Calculated properties

With rev-vdW-DF2, we obtain for Al(CH3CH(CH2)CH3)(EtCp) adsorbed on Al/Ir-terminated IrAl(110) a d(Al_ads–Ir_surf), shortest of 2.53 Å, a minimum Al(ads)-Al(surf) bond distance of 2.56 Å, a d(C_ads–Ir_surf), shortest of 2.21 Å, a d(C_ads–Al_surf), shortest of 2.26 Å, a longest Al-C bond length in the adsorbate of 2.23 Å and a maximum C–C bond distance in the adsorbate of 1.54 Å.